formula	symmetry	system	theory	remark	result
Co	Fm$\bar{3}$m	shear plane (111), shear direction [$\bar{1}$$\bar{1}$2], remaining stresses zero	PBEsol	this method missed its lab check; the functionals may not fail in the same way; in PBEsol an instability sets in before the peak	ideal shear strength (first peak of the true stress) 19.6 GPa; ratio of the ideal strength to the shear modulus 0.216
Ge	Fd$\bar{3}$m	ordered alloy formed by replacing 1 out of every 16 Ge atoms with Se, neutral Ge$_{15}$Se supercell, space group F$\bar{4}$3m, (111)[11$\bar{2}$] shear, all other stress components relaxed	RPBE	not checked against measurements; earlier instabilities weren't tested	ideal shear strength (first peak of the true stress) 3.73 GPa; engineering shear strain at the peak stress 31.5 %; change in the ideal shear strength from the pure host's -24.5 %
MoP	P$\bar{6}$m2	WC-type, (0001)[1$\bar{1}$00] shear, other stress components relaxed	r²SCAN	this method missed its lab check	ideal shear strength (first peak of the true stress) 21.7 GPa; ratio of the ideal strength to the shear modulus 0.124
WSe$_{2}$	P6$_{3}$/mmc	2H polytype, pure shear stress on the (0001) plane in the [2$\bar{1}$$\bar{1}$0] direction	rev-vdW-DF2	the same calculation in r2SCAN+rVV10 missed its lab check	ideal shear strength (first peak of the true stress) 0.57 GPa
Sb$_{2}$Te$_{3}$	R$\bar{3}$m	tetradymite structure, shear on the (0001) plane in the [1$\bar{1}$00] direction, all other stress components relaxed	optB88-vdW	the same calculation in r2SCAN+rVV10 missed its lab check	ideal shear strength (first peak of the true stress) 0.55 GPa
ZrN	Fm$\bar{3}$m	[1$\bar{1}$0] shear on (110) at fixed hydrostatic p = 8 GPa, other σ$_{ij}$ relaxed, σ and ε taken with respect to the unsheared state at p	RPBE	not checked against measurements; in r2SCAN an instability sets in before the peak	ideal shear strength (first peak of the true stress) 27.7 GPa; engineering shear strain at the peak stress 21 %
VAl$_{3}$	I4/mmm	D0₂₂, (010)[100] shear, other stress components relaxed	PBEsol	the same calculation in r2SCAN missed its lab check	ideal shear strength (first peak of the true stress) 23.5 GPa
NiSi$_{2}$	Fm$\bar{3}$m	fluorite phase, (001)[110] shear deformation with the remaining strain components free to relax	PBEsol	the same calculation in r2SCAN missed its lab check; in r2SCAN an instability sets in before the peak	ideal shear strength (first peak of the true stress) 17.4 GPa